a regular Si atom (as a self-trapping site) near the interface of La-doped HfO2/SiO2 on Si(001), 1.6 Å into the amorphous SiO2 from interface 2, the first interface of SiO2 with HfO2, at a site bonded to 4 O, Fermi level at the VBM of Si / hybrid DFT (HSE06) (remark: one site in one model; not checked against measurements) / formation energy from the neutral site as built (charge 0): 0.00 eV
regular Si atom (as a self-trapping site) near the interface of SiO2 on the polar faces of 4H-SiC, 5.3 Å into the amorphous SiO2 from interface 2, the C face, (000-1), of 4H-SiC against SiO2, at a site bonded to 4 O, Fermi level at the VBM of 4H-SiC / hybrid DFT (HSE06) (remark: one site in one model; not checked against measurements) / formation energy from the neutral site as built (charge 0): 0.00 eV